formula & case & method & remark & segregation energy, E$_{seg}$ = E(segregated) − E(most stable site in bulk Ru) [eV] \\
\hline
C interstitial at the asymmetric 86° (8 -9 1 5)/(4 -3 -1 -15) grain boundary in hcp Ru & number 80 of 84 candidate sites, most stable first, ranked by a machine-learned force field, solute areal density 0.97 nm⁻² & RPBE & not checked against measurements & 0.80 \\